First-principles data

| formula | system | functional | remark | result |
|---|---|---|---|---|
| bare InAs(110) | neutral N atom on As's site, lateral cell area of 1.57 nm² | r2SCAN+rVV10 | this method missed its lab check | E(top layer) − E(layer 6) 0.09 eV; ΔE_seg from layer 6 to layer 2, negative when the atom prefers layer 2 -0.20 eV; E(layer 3) − E(layer 6) 0.10 eV; E_seg(6→4), negative = favourable -0.03 eV |
| Cl-passivated Ge(110) | neutral In atom on Ge's site, lateral cell area of 1.36 nm² | HSE06-D3(BJ)//r2SCAN+rVV10 | r2SCAN+rVV10 missed its lab check; includes the strain of a crowded layer; its electronic state is in doubt | E(top layer) − E(layer 6) -0.30 eV |
| bare GaSb(110) | neutral C atom on Sb's site, lateral cell area of 1.58 nm² | rev-vdW-DF2//r2SCAN+rVV10 | r2SCAN+rVV10 missed its lab check | E(top layer) − E(layer 6) 0.44 eV; ΔE_seg from layer 6 to layer 2, negative when the atom prefers layer 2 -0.21 eV; E(layer 3) − E(layer 6) 0.10 eV; E_seg(6→4), negative = favourable -0.05 eV |
| bare InSb(110) | neutral S atom on Sb's site, lateral cell area of 1.80 nm² | rev-vdW-DF2//r2SCAN+rVV10 | r2SCAN+rVV10 missed its lab check | E(top layer) − E(layer 6) -0.38 eV; ΔE_seg from layer 6 to layer 2, negative when the atom prefers layer 2 -0.12 eV; E(layer 3) − E(layer 6) 0.04 eV; E_seg(6→4), negative = favourable -0.05 eV |